Computed values

Task: estimate the PBEsol result for RuAl (CsCl prototype), Σ5 (210)[001] symmetric tilt GB, Al on Ru site (antisite atoms at a planar density of 1 per 1.19 nm²) (remark: not checked against measurements).
Answer: Rice-Wang embrittlement energy per antisite atom, negative if embrittling, antisite atom at the most stable site of either fracture surface -0.67 eV

Q: What does PBEsol give for aluminum substituted for scandium at the symmetrical Σ11 (113)[1-10] tilt boundary in Al3Sc with the L1_2 structure (antisite atoms at a planar density of 1 per 1.11 nm²) (remark: not checked against measurements)?
A: The Rice-Wang embrittlement energy per antisite atom, negative if embrittling, antisite atom at the most stable site of either fracture surface is -0.25 eV.